| Crystal | Symmetry | System | Method | Remark | Surface energy [J/m²] |
|---|---|---|---|---|---|
| Ni5PtZn2 | P-4m2, no. 115 | (1 1 3) surface plane | DFT-r2SCAN | - | 1.93 |
| Pt3Ga2Si4 | C2/m, no. 12 | (1 0 0) surface plane | DFT-r2SCAN | - | 1.22 |
| Y4O3I4 | Pmm2, no. 25 | (0 0 1) surface plane | r²SCAN+rVV10 | - | 0.14 |
| CaPd2Ga | Fm-3m, no. 225 | (1 1 0) surface plane | DFT-r2SCAN | - | 0.59 |
| Hg5In2Te8 | I-4m2, no. 119 | (1 1 1) surface plane | r²SCAN+rVV10 | perhaps lowered by a distortion | 0.38 |
| KGd2H2S2 | I4/mmm, no. 139 | (0 0 1) surface plane, different surface termination | DFT-r2SCAN | - | 0.46 |
| PbO | C2/c | (11-1) surface | DFT-r2SCAN | - | 0.15 |
| SnSi9 | Cc, no. 9 | (0 0 1) surface plane | DFT-r2SCAN | may be polar | 1.43 |
| Tl2Cd7Te10 | C2, no. 5 | (0 0 1) surface plane | r²SCAN+rVV10 | - | 0.29 |
| Cs2Ga(NH2)F4 | P21, no. 4 | (1 1 0) surface plane | DFT-r2SCAN | - | 0.24 |
| Lu3Y4Pd4 | I4/mmm, no. 139 | (0 0 1) surface plane | DFT-r2SCAN | - | 0.99 |
| Ti2GeSi3 | C2 | (021) surface | DFT-r2SCAN | - | 1.80 |
| BePdI4 | Ibam, no. 72 | (0 1 0) surface plane | DFT-r2SCAN | - | 0.03 |
| As2O5 | Pnma, no. 62 | (1 0 1) surface plane | r²SCAN+rVV10 | - | 0.91 |
| YInTe2 | P63/mmc | (0001) surface | r²SCAN+rVV10 | - | 0.25 |
| W3TeS5 | R3m | (0001) surface | DFT-r2SCAN | - | 0.05 |